## Pb5Se4Te (space group R-3m), -1% biaxial strain in the (0001) plane
HSE results
a: 4.367 angstrom
lattice constant c: 54.59 angstrom
D<sub>calc</sub>: 8.175 g/cm3
mean nearest-neighbour distance: 3.095 angstrom
shortest Pb nearest-neighbour distance: 3.077 angstrom
longest Pb bond length in the first coordination shell: 3.217 angstrom

## TiSnO<sub>4</sub> (space group I4<sub>1</sub>/amd, No. 141), in the unit cell of HfSnO<sub>4</sub>
HSE results
remark: doubtful: two programs disagree under PBEsol
calculated energy gap: 3.9 eV

## sodium metaborate (space group C2/c, No. 15)
HSE06+D3 results
calculated energy gap: 6.8 eV

## CaZrSb (space group P4/nmm, No. 129)
r²SCAN+SOC results
DOS within ~0.2 eV of E<sub>F</sub>: 0.307 states/eV per atom

## BeCdSi<sub>2</sub>As<sub>4</sub> (space group I-4, No. 82), -1.5% axial strain in the [001] direction
HSE results
average strain perpendicular to the loading direction: 0.488 %

## In<sub>2</sub>BNP<sub>2</sub> (space group Cm, No. 8), -2.25% strain along the [001] axis, no transverse cell relaxation
r²SCAN results
remark: without LO-TO splitting
highest phonon wavenumber at q = 0 (without LO–TO splitting): 943 cm⁻¹

## Al5P3As2 (space group R3m)
GGA-PBEsol results
average electron effective mass: 0.32 m_0

## CdHgSe<sub>2</sub> (space group Cm, No. 8), (001) in-plane biaxial strain of -1.5%
r²SCAN results
ΔE vs. the undeformed cell: 2.392 meV per atom
average in-plane stress (tensile positive): -0.881 GPa

## Zr<sub>4</sub>CuGaC<sub>2</sub> (space group P-6m2, No. 187), in the unit cell of Ti<sub>4</sub>CuGaC<sub>2</sub>
HSE12 results
DOS within ~0.2 eV of E<sub>F</sub>: 0.284 states/eV per atom

## ZnPtSn (space group F-43m, No. 216)
PET-MAD-S 1.6 (machine-learned potential) results
E<sub>f</sub>: -0.5 eV per atom

## Ba2LaRuO6 (barium lanthanum ruthenium oxide) (space group R-3, no. 148)
PBEsol+DMFT results
remark: not the ground state
largest persistent d-electron local moment in the paramagnet: 2.388 Bohr magnetons
largest unscreened (instantaneous) d-shell local moment: 2.700 Bohr magnetons

## antimony sulfochloride (space group C2/m, No. 12)
GW (G0W0@r²SCAN) results
calculated lowest direct bandgap: 2.678 eV

## La<sub>2</sub>AsTe (space group R-3m, No. 166)
SG4 results
product of resistivity and electron mean free path in the ab plane: 19.79 10⁻¹⁶ Ω m²
ρλ product along [001]: 27.61 10⁻¹⁶ Ω m²

## BeZn<sub>3</sub>Te<sub>4</sub> (space group P-4m2, No. 115), (100) in-plane biaxial strain of -2.4%
SevenNet-l3i5 (machine-learned potential) results
ΔE vs. the undeformed cell: 8.987 meV per atom
average in-plane stress (tensile positive): -2.164 GPa

## ScTiAg<sub>8</sub> (space group P4/m, No. 83)
WC results
atomic volume: 17 Å^3/atom

## PdAuAg (space group I4mm, No. 107)
EAM (force field) results
elastic stiffness constant C<sub>44</sub>: 53.90 GPa
Poisson's ratio from the Hill-averaged bulk and shear moduli: 0.384
longitudinal wave speed c<sub>L</sub> in a polycrystal: 3.741 km s⁻¹
v<sub>t</sub> (polycrystal): 1.626 km s⁻¹
Debye temperature (elastic): 216.4 K

## Pb<sub>4</sub>Mg<sub>2</sub>S<sub>3</sub>Se<sub>3</sub> (space group C2/m, No. 12)
rVV10 results
hole effective mass (harmonic mean over directions): 0.244 m_0

## TiW2C2 (space group Immm)
SevenNet-0 (machine-learned potential) results
modulus of rigidity (Hill average): 97.00 GPa
Young's modulus (Voigt–Reuss–Hill average): 258.3 GPa
Poisson's ratio from the Hill-averaged bulk and shear moduli: 0.331
longitudinal wave speed c<sub>L</sub> in a polycrystal: 5.598 km s⁻¹
v<sub>t</sub> (polycrystal): 2.811 km s⁻¹
Debye temperature (elastic): 411.2 K

## Ga<sub>5</sub>P<sub>2</sub>As<sub>3</sub> (space group I-4m2, No. 119)
PBEsol+D3(BJ) results
E<sub>f</sub>: -0.3 eV per atom

## PtAlSn (space group F-43m, No. 216)
PET-OMAD-S (machine-learned potential) results
B<sub>0</sub>: 118 GPa

## NbTaMo<sub>4</sub> (space group Cmmm, No. 65)
PET-MAD-S 1.6 (machine-learned potential) results
min. optical phonon freq. at Γ (imag. as negative): 137.6 cm⁻¹

## In<sub>3</sub>PAs<sub>2</sub> (space group Pmm2, No. 25)
r²SCAN results
D<sub>calc</sub>: 5.278 g/cm3
mean nearest-neighbour distance: 2.598 angstrom
a: 4.272 angstrom
cell parameter along the b axis: 12.82 angstrom
lattice constant c: 6.034 angstrom
⟨d<sub>NN</sub>⟩ (In site, 4-fold coordination): 2.616 angstrom

## In2ScAlAs4 (space group R3m)
CAM-B3LYP results
calculated lowest direct bandgap: 3.857 eV

## KAg2Cl3 (space group Immm)
SevenNet-l3i5 (machine-learned potential) results
min. optical phonon freq. at Γ (imag. as negative): -27.78 cm⁻¹

## Mg<sub>2</sub>SeTe (space group R3m, No. 160)
LDA results
calculated lowest direct bandgap: 1.540 eV

## ZrCl3Br (space group Pmn21), on the lattice of SnCl3Br
HSE06+D3(BJ) results
calculated lowest direct bandgap: 5.135 eV

## Sr<sub>2</sub>Au<sub>3</sub>Ga (space group Pmm2, No. 25)
GGA-PBEsol results
Debye temperature (elastic): 166.6 K

## Na<sub>2</sub>LaBiTeS<sub>3</sub> (space group Pm, No. 6), +0.5% axial strain in the [001] direction
GW (G0W0@r²SCAN) results
calculated energy gap: 2.8 eV

## HfSiGe2O8 (space group P2/m)
PET-OMat-S (machine-learned potential) results
remark: without LO-TO splitting
highest phonon wavenumber at q = 0 (without LO–TO splitting): 820 cm⁻¹

## Pt<sub>3</sub>TeSe<sub>5</sub> (space group P3m1, No. 156)
HSE06+D3(BJ) results
calculated energy gap: 0.0 eV

## AgCuSn (space group P-6m2)
r²SCAN results
atomic volume: 18 Å^3/atom

## CV2 (space group P-3m1), +3% uniaxial strain along [0001], other dimensions held
GGA-PBEsol results
remark: without LO-TO splitting
highest phonon wavenumber at q = 0 (without LO–TO splitting): 688 cm⁻¹